According to mBEEF, a neutral missing oxygen atom (4-fold site) in Pm2O3 in P-3m1, no. 164 (30 atoms per supercell) (remark: 4f levels left out) has a theoretical largest energy gap near the Fermi level of 3.011 eV and a theoretical E_LUMO − E_HOMO of 1.225 eV.
At the HSE06 level, the (110) surface of V4W3Mn in P4/mmm (8.5 Å film) (remark: doubtful: it includes the strain energy of another functional's geometry) shows a surface energy of 3.30 J/m^2.
At the optB88-vdW level, SrMgAu5 in I-4m2, no. 119 shows a mean density of states in a window of roughly ±0.4 eV centred on E_F of 0.333 states/eV per atom.
At the PBEsol+DMFT level, ScMnPt2 in P4/mmm, no. 123 shows a maximum long-time d-shell magnetic moment in the paramagnetic phase of 3.711 μB and a largest instantaneous d-electron local moment of 3.831 μB.
At the r²SCAN level, Ca2Ni in Pnma, no. 62 shows a V/N of 29.0 Å³ per atom.
At the LDA level, the (110) facet of MgC2 in P42/mnm, no. 136 (5.5 Å thin film) shows an EA of 3.53 eV.
At the MVS level, the (010) facet of Sr2HfTe4 in Pbam, no. 55 (13.1 Å thin film) shows an EA of 3.52 eV.
According to TM, ScGeSb in P4/nmm has a theoretical E_gap of 0.00 eV.